DFT results

Bi2WO4(TeO3)2 [C2/c, monoclinic] by r2SCAN+rVV10 → bulk modulus B 63 GPa
LiAuS [Fddd] by r2SCAN meta-GGA → bulk modulus B 43 GPa
Sc2SnSb [Cmcm, orthorhombic] by r2SCAN meta-GGA → bulk modulus B 71 GPa
Y3Cu4Si4 [Immm, orthorhombic] by r2SCAN meta-GGA → bulk modulus B 114 GPa
Zn2TaN3 [Cmc21, orthorhombic] by r2SCAN+rVV10 → bulk modulus B 165 GPa
PmTiSbO6 [P312, trigonal] by r2SCAN meta-GGA → bulk modulus B 155 GPa
Ni5O6 [C2/m] by r2SCAN meta-GGA → bulk modulus B 171 GPa
Mg8Hg3MoS12 [P1] by r2SCAN meta-GGA → bulk modulus B 56 GPa
MnAs4 [C2/m, monoclinic] by r2SCAN meta-GGA → bulk modulus B 40 GPa
LaRh4Ge6 [I-42m, tetragonal] by r2SCAN meta-GGA → bulk modulus B 141 GPa
AlB2-type NbB2 by r2SCAN+rVV10 → bulk modulus B 300 GPa
BiSc4Te3 [I4/mmm, tetragonal] by r2SCAN meta-GGA → bulk modulus B 66 GPa
Cu2ZnSnTe2Se2 [C2, monoclinic] by r2SCAN meta-GGA → bulk modulus B 57 GPa
Mg2Ir5B2As [P4/mbm, tetragonal] by r2SCAN meta-GGA → bulk modulus B 230 GPa
Mn2Ni [Immm, orthorhombic] by r2SCAN meta-GGA → bulk modulus B 113 GPa
ferroelectric LiNbO3 by r2SCAN+rVV10 → bulk modulus B 122 GPa [experimental value: bulk modulus = 112 GPa]
Ba3MgO [Pm-3m, cubic] by r2SCAN meta-GGA → bulk modulus B 28 GPa
Sc6Cu5Ge [Immm, orthorhombic] by r2SCAN meta-GGA → bulk modulus B 95 GPa
bct Fe3B by r2SCAN meta-GGA → bulk modulus B 194 GPa
Ag8In7ZrTe8Se8 [C2, monoclinic] by r2SCAN+rVV10 → bulk modulus B 47 GPa
Zr2NbSi2 [P4/mbm, tetragonal] by r2SCAN meta-GGA → bulk modulus B 159 GPa
Pt2Cu [C2/m, monoclinic] by r2SCAN meta-GGA → bulk modulus B 236 GPa
Zr4NbTe4 [I4/m, tetragonal] by r2SCAN meta-GGA → bulk modulus B 69 GPa
ScRh2F9 [P321] by r2SCAN meta-GGA → bulk modulus B 46 GPa
Fe2Pt3Al [Cmmm, orthorhombic] by r2SCAN meta-GGA → bulk modulus B 212 GPa
HfRhSi [Pnma, orthorhombic] by DFT (PBEsol) → bulk modulus B 205 GPa
In3BiTe [P3m1, trigonal] by r2SCAN+rVV10 → bulk modulus B 27 GPa
Ca2(Se2O5)(SeO3) [P-1] by r2SCAN+rVV10 → bulk modulus B 44 GPa
Hf6RuMo11O48 [Cm, monoclinic] by r2SCAN+rVV10 → bulk modulus B 36 GPa
Ag2CdSnSe3S [Pc, monoclinic] by r2SCAN+rVV10 → bulk modulus B 50 GPa
Sr5Zn6As8 [C2/m, monoclinic] by r2SCAN meta-GGA → bulk modulus B 56 GPa
Sr2Ga2O5 [Pbca, orthorhombic] by r2SCAN meta-GGA → bulk modulus B 80 GPa